ferroelectric LiNbO₃, point defect Cd_Li, 25% Cd doping
functional: r2SCAN
calculated widest DOS gap near the Fermi level E_F: 3.034 eV
calculated energy gap between occupied and unoccupied states: 0.000 eV
expt.: undoped LiNbO3 (R3c): band gap = 3.9 eV

rock-salt InN (Fm-3m), (001) surface, 4.7 Å film
functional: WC
electronic DOS in a window of about ±0.2 eV centered on the Fermi energy: 0.156 states/eV per atom

wurtzite BeO (P63mc), (11-20) surface, 10.8 Å film
functional: SCAN
remark: doubtful: it includes the strain energy of another functional's geometry
E_surf: 1.63 J/m2

AlGaP2O8 (C2)
functional: PBEsol
Debye temperature from elastic wave velocities: 401.5 K

Zr5Al2C3 (C2/m)
functional: PBE
electronic DOS in a window of about ±0.4 eV centered on the Fermi energy: 0.349 states/eV per atom

Y₂GeSiO₇ (#8)
functional: PBE
unit cell dimension a: 6.981 angstrom
unit-cell parameter b: 9.151 angstrom
lattice parameter c: 4.894 angstrom
mass density: 4.245 g/cm³
⟨d_NN⟩: 1.795 angstrom
∠(a, c) of the conventional cell: 102.2 deg

YCuAsP (#129), (100) face, 3.8 Å thick layer
functional: PBEsol
E_surf: 1.27 J/m2

Y2CO (R-3m), (10-10) surface, 4.0 Å film
functional: PBE
calculated band gap: 0.00 eV

3R-InSe, atomically thin sheet, 3 monolayers
functional: PBE+D3(BJ)
hole effective mass (harmonic mean over directions): 1.491 m0

3R-WS₂ (#160)
functional: PBE+D3(BJ)
electron effective mass m*: 0.53 m0

TaWMo2 (P2/m)
functional: EAM (force field)
incompressibility: 261 GPa

TiMg (#221)
functional: PBEsol
unit cell dimension a: 3.325 angstrom
mass density: 3.261 g/cm³
⟨d_NN⟩: 2.879 angstrom
minimum nearest-neighbour distance: 2.879 angstrom